Computed values

Compound	Symmetry	System	Method	Remark	Result
Sn<sub>2</sub>GeSi<sub>4</sub>C<sub>3</sub>	Cm, monoclinic	-	PET-MAD-S 1.6 (machine-learned potential)	doubtful: the cell and its end members may not have kept one structure	energy of mixing from Sn3Si4C3 and Ge3Si4C3 in the Cm structure 14.51 meV/atom
BiCuSrS<sub>3</sub>	P2<sub>1</sub>/m, monoclinic	(001) surface plane, film thickness 8.4 Å	PBEsol+D3(BJ)	doubtful: it includes the strain energy of another functional's geometry	surface energy 0.71 J/m²
MoW<sub>6</sub>Ta	P4/mmm, tetragonal	Hf<sub>Ta</sub> defect, site fraction 1/4	HISS	-	density of states within about 0.4 eV of the Fermi level 0.270 states/eV per atom
InSiS<sub>3</sub>	C2/m, monoclinic	nanosheet, number of layers: 1	mTASK	-	calculated band gap 2.63 eV
Cs6AlSb3	P21/m	(010) surface, 9.7 Å film	r2SCAN+rVV10	-	electron affinity 1.79 eV
Ni<sub>2</sub>PtCo<sub>3</sub>	-	(001) thin film, approximately 10 Å thick	HISS	doubtful: the run may have ended in a false, metastable or unconverged electronic or spin state	net moment 1.31 μB per atom
Bi<sub>2</sub>Ba<sub>5</sub>O<sub>2</sub>	C2/m, monoclinic	Sn<sub>Bi</sub> defect, site fraction 1/8	HSE12s	-	calculated widest gap near the Fermi level 0.661 eV; calculated gap between filled and empty levels 0.661 eV; net spin moment of the cell 1 μB; largest spin moment on one atom 0.363 μB
W<sub>2</sub>YbLiO<sub>8</sub>	P2/c, monoclinic	V<sub>W</sub> (q = 0) defect, 48-atom supercell, elemental reference states	DFT (r2SCAN)	doubtful: it includes the strain energy of another functional's geometry	defect formation energy 13.89 eV
Al<sub>3</sub>Ga<sub>2</sub>In<sub>2</sub>N<sub>7</sub>	Cm, monoclinic	B<sub>Al</sub> defect (site 3 of 3), site fraction 1/6	rev-vdW-DF2	doubtful: it includes the strain energy of another functional's geometry	substitution energy 2.63 eV
Cd<sub>3</sub>PbSe<sub>2</sub>Te<sub>2</sub>	Pm, monoclinic	-	RS-DDH	-	calculated widest gap near the Fermi level 1.763 eV; calculated gap between filled and empty levels 1.763 eV
ordered GaTe<sub>0.375</sub>Se<sub>0.625</sub>	Cm, monoclinic	nanosheet, number of layers: 1	rVV10	-	calculated smallest direct gap 1.191 eV
Zn<sub>5</sub>ZrMg<sub>4</sub>	P4/mmm, tetragonal	-	DFT (r2SCAN)	-	volume 17.4 Å³ per atom